Calculated properties

When SrCrO3 in P4/mmm is calculated with DFT (r2SCAN), the net magnetic moment is 0.00 μB/atom. We ran r2SCAN+rVV10 on triclinic Hg2SbF6 in P-1 and found that its net magnetic moment is 0.00 μB/atom. We ran r2SCAN+rVV10 on Tl2Ba2O3 in R-3m and found that its net magnetic moment is 0.00 μB/atom. When Be5Te4Se in I-4 is calculated with HSEsol, the net magnetic moment is 0.00 μB/atom. When monoclinic Sr4CaMgAl4N8 in C2 is calculated with DFT (r2SCAN), the net magnetic moment is 0.00 μB/atom. We ran r2SCAN+rVV10 on orthorhombic Be3SiPS2Br3 in I212121 and found that its net magnetic moment is 0.00 μB/atom. When Ni3PdPt6B in Cmcm is calculated with DFT (r2SCAN), the net magnetic moment is 0.39 μB/atom. When orthorhombic HfTa3PbB4 in Immm is calculated with DFT (r2SCAN), the net magnetic moment is 0.00 μB/atom. We ran DFT (r2SCAN) on orthorhombic HfTi2N3 in Cmcm and found that its net magnetic moment is 0.00 μB/atom. When Ca2Al2Ge2Te in R-3m is calculated with DFT (r2SCAN), the net magnetic moment is 0.00 μB/atom. When Cu3MgGaSnO6 in C2 is calculated with DFT (r2SCAN), the net magnetic moment is 0.00 μB/atom. We ran DFT (r2SCAN) on monoclinic Ti9In3O2 in C2/m and found that its net magnetic moment is 0.00 μB/atom. We ran DFT (r2SCAN) on tetragonal Y2Ir2Se in I4/mmm and found that its net magnetic moment is 0.00 μB/atom. When Ga8Ti7OsO28 in P1 is calculated with DFT (r2SCAN) (remark: the magnetic order is undecided), the net magnetic moment is 0.05 μB/atom. We ran hybrid DFT (HSE06) on UW9O30 in P2/c and found that its net magnetic moment is 0.00 μB/atom. When LuScPd in I41/amd is calculated with DFT (r2SCAN), the net magnetic moment is 0.00 μB/atom. When tetragonal Sr4Sb2O in I-42d is calculated with DFT (r2SCAN), the net magnetic moment is 0.00 μB/atom. We ran DFT (r2SCAN) on Co18Au20Ge3 in I4/mmm (remark: the magnetic order is undecided) and found that its net magnetic moment is 0.81 μB/atom. When cubic Mg3B2N4 in I213 is calculated with hybrid DFT (HSE06), the net magnetic moment is 0.00 μB/atom. We ran r2SCAN+rVV10 on orthorhombic ordered GaSe0.5S0.5 in Pmn21 and found that its net magnetic moment is 0.00 μB/atom. We ran DFT (r2SCAN) on tetragonal NaSr2Ru2Si2 in I4/mmm and found that its net magnetic moment is 0.00 μB/atom. We ran HSE06+D3 on tetragonal ZnBe3Te4 in I-42m and found that its net magnetic moment is 0.00 μB/atom. When trigonal Sc3Hf6Ti3AsTe23 in P3 is calculated with DFT (r2SCAN), the net magnetic moment is 0.00 μB/atom. We ran DFT (r2SCAN) on tetragonal Fe3B2 in P4/mbm and found that its net magnetic moment is 1.44 μB/atom. We ran DFT (r2SCAN) on rhombohedral CaBiAlTiO6 in R3 and found that its net magnetic moment is 0.00 μB/atom. When majindeite (Mg2Mo3O8) is calculated with r2SCANh, the net magnetic moment is 0.00 μB/atom. We ran r2SCAN+rVV10 on tetragonal CdZnBe2Te4 in I-4 and found that its net magnetic moment is 0.00 μB/atom. We ran DFT (r2SCAN) on orthorhombic Tb3Ir2Ge3 in Cmcm (remark: 4f moments left out) and found that its net magnetic moment is 0.00 μB/atom. We ran DFT (r2SCAN) on rhombohedral V12Ni8GeSi3 in R-3m and found that its net magnetic moment is 0.85 μB/atom. We ran r2SCAN+rVV10 on orthorhombic GeOF2 in Pnma and found that its net magnetic moment is 0.00 μB/atom. When Lu2HfSnS6 in Pmc21 is calculated with r2SCAN+rVV10, the net magnetic moment is 0.00 μB/atom. When monoclinic K3GePo3 in C2/c is calculated with r2SCAN+rVV10, the net magnetic moment is 0.00 μB/atom.